Computed values

## MoCu (#51)
DFT (LDA) results
volume: 13.0 Å^3/atom

## MgSc$_2$In (#47)
DFT-r2SCAN results
volume: 22.6 Å^3/atom

## NiAuIn (Imma), +2% uniaxial strain along [010]
DFT-PBEsol results
volume: 18.1 Å^3/atom

## Nb5Mn (Cmmm)
r2SCAN+rVV10 results
volume: 16.6 Å^3/atom